Computed values

bare RuAl(110) surface, surface Ru atom (bonded to 6 Al and 4 Ru, and to C of the adsorbate; 0.1 Å above the adsorbate-free surface's top heavy atom; one of 2 alike) beside intact adsorbed CF, coverage = 1.00/nm2
functional: r2SCAN ΔSCF on r2SCAN+rVV10 geometries
remark: its lab check passed, but had no case like this; at best metastable, as a reacted form is lower
Ru 3d5/2 chemical shift referenced to the substrate's own Ru 3d5/2 line: 0.46 eV
ΔBE_initial(Ru 3d5/2) vs. substrate peak: 0.43 eV
ΔBE_final(Ru 3d5/2) vs. substrate peak: 0.03 eV